First-principles data

1. orthorhombic Pd2 Se3 [Cmcm]: r²SCAN+rVV10 V/N 22.7 Å³ per atom
2. Pb3Fe2Te2O12 [Cc]: HSE06 magnetization M 0.00 Bohr magnetons per atom
3. Cd2Zn2Te3Se [C2]: r²SCANh calculated energy band gap 1.83 eV
4. kesterite Cu2BeSnS4: an optimally tuned hybrid (PBE-based) optimally tuned short-range exact-exchange fraction 24.0 %, quadratic spread of the Wannier function used to tune the functional 4.12 Å²
5. trigonal Mg3As2(0001) surface: r²SCAN+rVV10 γ_surf 0.80 J/m2
6. triclinic Ga31 Ho1 O48 [P1]: r²SCANh (remark: 4f moments left out) magnetization M 0.00 Bohr magnetons per atom
7. tetragonal Al4 Bi2 Sn1 Te1 [I-42m]: HSE06 calculated minimum vertical gap between the valence and conduction bands 1.07 eV, calculated fundamental gap including spin–orbit effects 0.63 eV
8. cubic Mg3 S4 Zn1 [P-43m]: r²SCANh V/N 21.9 Å³ per atom
9. monoclinic Ag2 Cd1 S3 Si1 Te1 [Cm]: r²SCAN+rVV10 formation energy -0.44 eV/atom
10. ferroelectric LiTaO3 [R3c], Zr on Ta's site: the study of a defect in DD-RSH-CAM (with r²SCAN's lattice and size correction) donor level below the CBM (DD-RSH-CAM) 4.79 eV, DD-RSH-CAM acceptor ionisation energy of the defect, measured from the valence band edge 1.89 eV, DD-RSH-CAM depth of the defect's deepest level from the nearer band edge 1.89 eV
11. ScMn6GaGe5 [P-6m2]: r²SCAN crystallographic density Dx 7.21 g cm⁻³, ΔE vs. competing phases 19 meV per atom, atomization energy per atom 3.79 eV/atom, DOS at the Fermi level 0.38 per eV per atom
12. SrIr2Ga3 [Cmcm]: r²SCAN equilibrium crystal shape (ECS) elongation 1.3, equilibrium crystal shape (ECS) flatness 1.03, largest {hkl} Wulff area fraction 31.1 %, mean specific surface energy of the Wulff polyhedron 1.19 J/m2, nanoparticle formation energy (size 5 nm) -0.465 eV/atom, sphericity of the Wulff shape 0.94
13. hexagonal Al2 La1 Pt3 [P6/mmm]: r²SCAN bulk elastic modulus 159 GPa
14. tetragonal Fe1 O6 Ta1 Ti1 [P4_2nm]: r²SCAN+U formation energy -2.81 eV/atom
15. tetragonal B2 Co2 Nd1 [I4/mmm]: r²SCAN modulus of rigidity 99 GPa, modulus of elasticity 244 GPa
16. tetragonal Cd1 Ga3 Sr1 [I-4m2]: r²SCAN bulk elastic modulus 55 GPa
17. tetragonal Ga2 Hf1 [I4_1/amd]: r²SCAN crystallographic density Dx 10.26 g cm⁻³, ΔE vs. competing phases -7 meV per atom, atomization energy per atom 4.54 eV/atom, DOS at the Fermi level 0.29 per eV per atom
18. rhombohedral Co1 O6 Y3 [R-3]: r²SCAN modulus of rigidity 62 GPa, modulus of elasticity 165 GPa
19. cubic SrTiO3 [Pm-3m]: r²SCAN bulk elastic modulus 190 GPa [experimental value: bulk modulus 174.2 GPa (cubic perovskite, calculated from measured elastic constants)]
20. tetragonal Ni1 Os2 U1 [P4/mmm]: r²SCAN bulk elastic modulus 268 GPa
21. two-layer pseudowollastonite (CaSiO3) [C2/c], (10-1) surface plane: r²SCAN semi-local DFT electron affinity (EA) 2.28 eV, VBM depth below vacuum (semi-local functional) 7.74 eV
22. triclinic B1 H1 O9 P2 Rb1 Sc1 [P-1], element: O: r²SCAN, initial state alone mean initial-state EB(O 1s) 526.55 eV, largest initial-state O 1s core-level shift between any two sites 0.99 eV
23. HfSnO4 [P2/c]: r²SCAN self-trapping energy EST of a hole 0.69 eV, single-particle level of the hole polaron measured from the VBM 1.89 eV, depth of the small hole polaron state localised on oxygen 1.89 eV
24. monoclinic Ag1 K1 S3 Te1 [P2_1/c]: DD-r²SCANH with spin-orbit coupling difference between the lowest direct and fundamental band gaps (E_dir − Eg) in DD-r2SCANH 0.00 eV